gas-phase dissociation Hf(EtCp)(NMe2)⁺ (rearranged) → Hf(NMe2)⁺ + EtCp by ωB97M-V//ωB97X-D3(BJ) (remark: not checked against measurements) -> dissociation energy (T = 0 K) 4.86 eV
the gas-phase dissociation TiCpBr3⁻ → TiBr3⁻ + Cp by ωB97M-V//ωB97X-D3(BJ) (remark: not checked against measurements; far from the other functionals) -> dissociation energy (T = 0 K) 3.18 eV
loss of F⁻ from gaseous SbF2Cl⁻ to give SbFCl by ωB97M-V//ωB97X-D3(BJ) (remark: not checked against measurements) -> dissociation energy (T = 0 K) 2.87 eV
gas-phase dissociation 1-C4F8⁺ → CF3CFCFCF2⁺ + F, parent molecule: octafluoro-1-butene by ωB97M-V//ωB97X-D3(BJ) (remark: not checked against measurements) -> dissociation energy (T = 0 K) 2.66 eV
gas-phase dissociation SnCl2(NMe2)⁺ → SnCl2⁺ + NMe2 by ωB97M-V//ωB97X-D3(BJ) (remark: not checked against measurements) -> dissociation energy (T = 0 K) 2.98 eV
gas-phase fragmentation of GeH2I⁺ to H⁺ and neutral GeHI by ωB97M-V//ωB97X-D3(BJ) (remark: not checked against measurements) -> dissociation energy (T = 0 K) 7.66 eV
gas-phase dissociation RuH2(PF3)3⁺ (rearranged) → RuH2(PF3)2 + PF3⁺ by ωB97M-V//ωB97X-D3(BJ) (remark: not checked against measurements) -> dissociation energy (T = 0 K) 5.08 eV
F loss from PHF⁺ to give PH⁺ in the gas phase by ωB97M-V//ωB97X-D3(BJ) (remark: not checked against measurements) -> dissociation energy (T = 0 K) 5.50 eV
cleavage of free GaCl2(OH)⁺ into GaCl2 and OH with the charge remaining on GaCl2 by ωB97M-V//ωB97X-D3(BJ) (remark: not checked against measurements) -> dissociation energy (T = 0 K) 1.14 eV
unimolecular dissociation pathway TiCl(OH)3⁻ → OH⁻ + TiCl(OH)2 in vacuum by ωB97M-V//ωB97X-D3(BJ) (remark: not checked against measurements) -> dissociation energy (T = 0 K) 3.85 eV
gas-phase dissociation V(O)Me⁺ → VMe⁺ + O by ωB97M-V//ωB97X-D3(BJ) (remark: not checked against measurements; unsure, as CCSD(T) disagrees; a structure keeps a stray imaginary mode) -> dissociation energy (T = 0 K) 5.11 eV
gas-phase dissociation InMe(OMe)2⁻ → In(OMe)2⁻ + CH3 by ωB97M-V//ωB97X-D3(BJ) (remark: not checked against measurements) -> dissociation energy (T = 0 K) 1.02 eV